DFT results

* 4H-silicon carbide, manganese substituting for silicon, -1 charge state with 4 unpaired electrons, at the Si k site of the 4H polytype: HSE06 (partly with r2SCAN force constants) + T-matrix (remark: not checked against measurements; the defect's scattering is probably a little low; a charged defect's resonance can depend on the cell's size; leaves out scattering by the defect's spin or reorientation; rough, as its electronic state depends on the k-points) first (lowest) phonon-scattering resonance frequency, from phase shifts, whether sharp or broad 5.0 THz